Within HSE06-D3(BJ)//r2SCAN+rVV10, the reaction [C4H12NSi]* + Mo(PhEt)2 → [C4H12NSi]Mo(PhEt)* + PhEt (Mo(PhEt)2 = bis(ethylbenzene)molybdenum) at a full inhibitor layer of bis(dimethylamino)dimethylsilane (bound by SiMe2(NMe2)2 + H* → SiC4H12N* + C2H7N; 2.1 per nm²) on amorphous SiO₂ with 4.1 OH per 100 Å² of surface (1.45 nm² cell) (remark: not checked against measurements; one patch of a glass that a learned potential made; the slab has a lower form) is found to have a reaction energy (from the separated reactants to the separated products) of 1.75 eV.
Within HSE06-D3(BJ)//r2SCAN+rVV10, the reaction WF6 → WF5* + F* at a full inhibitor layer of aniline (bound by aniline + OH* → C6H6N* + H2O; 4.5 per nm²), less one molecule per cell, on amorphous Al2O3 with 7.2 OH per nm² (1.11 nm² cell) (remark: not checked against measurements; one patch of a glass that a learned potential made; the slab has a lower form) is found to have a reaction energy (from the separated reactants to the adsorbed products) of -0.33 eV.
Within optB88-vdW//rev-vdW-DF2, the reaction Zn(Me-amd)(C2H5)* → Zn(C2H5)* + Me-amd* on Ir(111) (Me-amd: N,N'-dimethylacetamidinate) (remark: this method puts whole depositions too far uphill) is found to have a reaction energy (each species adsorbed separately) of -0.59 eV.
the reaction HF* + O* → OH* + F* on Si-terminated tetragonal WSi2(112) was studied in RPBE//rev-vdW-DF2 (remark: not checked against measurements; the surface itself rearranges), where its reaction energy (each species adsorbed separately) equals -2.09 eV.
Within HSE06-D3(BJ)//r2SCAN+rVV10, the etch step (*N)2SiF2 + HF(g) → (*N)SiF3 + *NH (HF breaking the Si-N back bond; once the site has reacted with 1 HF) on amorphous Si₃N₄ functionalized with NH₂ (4.3/nm²) and NH (4.3/nm²) (at the Si that starts bonded to F at 1.59, F at 1.61, N at 1.73 and N at 1.75 Å, whose 1.73 Å bond breaks, 1.16 nm² cell) (remark: not checked against measurements; one patch of a glass that a learned potential made; one site of one small amorphous model; other bonds change too; the surface is metastable, as it has a lower form) is found to have a reaction energy (from the separated reactants to the product, at the best site found) of -1.28 eV.
Within optB88-vdW//rev-vdW-DF2, (CH₃)₃CNH* dissociation to (CH₃)₃CN* + H* over ε-TaN(10-11) with N termination (remark: not checked against measurements) is found to have a reaction energy (each species adsorbed separately) of -0.93 eV.
The reaction H(g) + H* → H2(g) (abstraction by a radical) at a surface Ge atom on Ge(111) surface with H termination (1.25 nm² cell) was studied in r2SCAN+rVV10 (remark: not checked against measurements), where its reaction energy (from the separated reactants to the separated products) equals -1.50 eV, its reaction energy (from the separated reactants to the adsorbed products, before desorption) equals -1.52 eV and its desorption energy of the gaseous product equals 0.02 eV.
the reaction CH3CH(CH3)NCH* → CH3CH(CH2)NCH* + H* on Al/Co-terminated CoAl(110) was studied in optB88-vdW//rev-vdW-DF2 (remark: not checked against measurements), where its reaction energy (each species adsorbed separately) equals -0.02 eV.
Within r2SCAN+rVV10//rev-vdW-DF2, the surface reaction cyclo[C(CH)CHCHCHCH](ads) → cyclo[C(C)CHCHCHCH](ads) + H(ads) on Rh(111) (remark: not checked against measurements; the slab's lower magnetic state isn't used) is found to have a reaction energy (each species adsorbed separately) of -0.13 eV.
the reaction CHCC* → CCC* + H* on Al-terminated θ-CuAl2(001) was studied in rev-vdW-DF2 (remark: not checked against measurements; the surface itself rearranges), where its reaction energy (each species adsorbed separately) equals 0.94 eV.
Within optB88-vdW//rev-vdW-DF2, CN* → C* + N* on W(110) (remark: not checked against measurements) is found to have a reaction energy (each species adsorbed separately) of -0.63 eV.
Within HSE06-D3(BJ)//r2SCAN+rVV10, the reaction MoO2Cl2 → MoO2Cl* + Cl* on hydroxylated m-ZrO₂(-111) surface (4.5 bridging OH/nm²) (1.33 nm² cell) (remark: not checked against measurements; other bonds change too) is found to have a reaction energy (from the separated reactants to the adsorbed products) of -2.82 eV.
Within r2SCAN+rVV10//rev-vdW-DF2, the Al(C₂H₅)₃Cl* → Al(C₂H₅)₃* + Cl* step on the Al-terminated γ-TiAl(110) slab (remark: this method puts whole depositions too far uphill; the slab's lower magnetic state isn't used) is found to have a reaction energy (each species adsorbed separately) of -0.13 eV.
Within rev-vdW-DF2, the elementary step CH₃C(CH)CH₂* → CH₃CCH₂* + CH* on TiN(100) with mixed N/Ti termination (remark: not checked against measurements) is found to have a reaction energy (each species adsorbed separately) of 1.12 eV.
the reaction MoCp2Cl2* + BH2* → MoCp2Cl* + BH2Cl* on Mo(110) was studied in rev-vdW-DF2 (remark: this method puts whole depositions too far uphill), where its reaction energy (each species adsorbed separately) equals -2.37 eV.
The etch step H(g) → H (on its neighbour Ge), with the surface's Ge-Ge parted (the first reaction of H• near the Si-Ge back bond of (*Ge)(*Si)SiH2; once the site has reacted with 1 H2) on Si₀.₅Ge₀.₅(100)(2×1) with one H per dimer atom (at a site where one Ge atom starts bonded to Si at 2.39, Ge at 2.43, Ge at 2.44, Ge at 2.45 Å, 1.22 nm² cell) was studied in HSE06-D3(BJ)//r2SCAN+rVV10 with a ωB97M-V cluster correction (remark: not checked against measurements; one random arrangement of the alloy), where its reaction energy (from the separated reactants to the product) equals -0.86 eV.
The reaction Si-H* + HfCp2Me2 → Si-Hf(C5H5)2Me* + CH4 (HfCp2Me2 = bis(cyclopentadienyl)dimethylhafnium) on Si(100)-(2×1):H with one H per dimer atom (1.18 nm² cell) was studied in ωB97M-V//r2SCAN+rVV10 (remark: not checked against measurements), where its reaction energy (from the separated reactants to the adsorbed products) equals -1.34 eV, its reaction energy (from the separated reactants to the separated products) equals -1.13 eV and its desorption energy of the gaseous product equals 0.21 eV.
Within r2SCAN+rVV10, the reaction AlHMe2 → AlMe2* + H* (AlHMe2 = hydridodimethylaluminium) on bare (111) face of copper (0.88 nm² cell) (remark: not checked against measurements) is found to have a reaction energy (from the separated reactants to the adsorbed products) of -1.87 eV.
the elementary step MoO₂(NH₃)Cl* → MoO₂(NH₂)Cl* + H* on β-Mo₂N(001) (Mo/N termination) was studied in optB88-vdW//rev-vdW-DF2 (remark: this method puts whole depositions too far uphill), where its reaction energy (each species adsorbed separately) equals -1.04 eV.
the reaction Si3H8* + Cl* → SiH3SiH2SiH2* + HCl* on Si-terminated C54-TiSi2(111) was studied in RPBE//rev-vdW-DF2 (remark: not checked against measurements), where its reaction energy (each species adsorbed separately) equals 0.50 eV.
Within RPBE//r2SCAN+rVV10, the etch step CHF3(g) → CHF2 (on 1 O and 2 Sr) + F (on 4 Sr and 1 Ti) (CHF3 breaking its C-F bond) on SrTiO₃(001) (tetragonal phase, SrO termination, no adsorbates) (1.21 nm² cell) (remark: not checked against measurements) is found to have a reaction energy (from the separated reactants to the product) of -2.73 eV.
the reaction Si2Cl6* → SiCl2SiCl3* + Cl* on Ni/Si-terminated NiSi(111) was studied in RPBE//rev-vdW-DF2 (remark: not checked against measurements), where its reaction energy (each species adsorbed separately) equals -1.28 eV.
The reaction AsH3(g) → AsH2* + H* (dissociative adsorption) at the two atoms of one dimer (bare Si and bare Si) on clean Si(001)-(2×1) with one top-layer Sn neighbour that is not bonded to the reaction site, at the nearest like site (2.36 nm² cell) was studied in RPBE//r2SCAN+rVV10 (remark: not checked against measurements), where its reaction energy (from the separated reactants to the product) equals -1.80 eV.
Within optB88-vdW//rev-vdW-DF2, RuF₄(ads) → RuF₃(ads) + F(ads) on Al-terminated RuAl(100) (remark: this method puts whole depositions too far uphill) is found to have a reaction energy (each species adsorbed separately) of 0.16 eV.